We ran r²SCAN on HSE06 geometries on the gallium-lithium pair (Ga_Si–Li_i) in low quartz (silica) (q = -1, S = 1/2, approximately C1 symmetry) (remark: this charge is never the stable one) and found that its net spin on all the Ga atoms is 0.46 electrons, its net spin on all the Li atoms is 0.01 electrons, its net spin on all the O atoms is 0.49 electrons and its net spin on all the Si atoms is 0.04 electrons.
When the indium-vacancy pair (InGa–VN) in gallium nitride (net charge 0, electron spin 1/2, roughly Cs local symmetry) is calculated with HSE, the net spin on all the Ga atoms is 0.57 electrons, the net spin on all the In atoms is 0.08 electrons and the net spin on all the N atoms is 0.35 electrons.
We ran HSE on the silicon-vacancy pair (SiGa–VGa) in gallium phosphide (net charge +1, electron spin 3/2, roughly Cs local symmetry) (remark: the ground state is unsure) and found that its net spin on all the Ga atoms is 0.21 electrons, its net spin on all the P atoms is 2.77 electrons and its net spin on all the Si atoms is 0.02 electrons.
We ran DD-PBE0 on HSE06 geometries on Zn on Ga's site next to Zr on Ga's site in beta-Ga2O3 (C2/m) (charge +1, spin 1/2, on the Ga site with 4 O at a mean 1.84 Å and the Ga site with 6 O at a mean 2.00 Å, about C1 symmetry) and found that its net spin on all the Ga atoms is -0.02 electrons, its net spin on all the O atoms is 1.02 electrons, its net spin on all the Zn atoms is 0.00 electrons and its net spin on all the Zr atoms is 0.00 electrons.